DFT results

formula; symmetry; case; method; remark; isotropic part of the ²⁹Si hyperfine tensor [MHz]; anisotropic part b of the silicon-29 hyperfine interaction (where A∥ = a + 2b) [MHz]
diamond cubic Si; Fd-3m; B on Si's site next to Ga on Si's site, charge -1, spin 1/2, about C3v symmetry, nucleus: Si with 3 Si at 2.34 to 2.37 Å and 1 Ga at 2.43 Å, 3.96 Å from the atom with the most spin, mean of 3 alike; PBEsol on HSE06 geometries; "probably depends on the cell's size; the isotropic part lacks core polarization"; -2.58; -2.05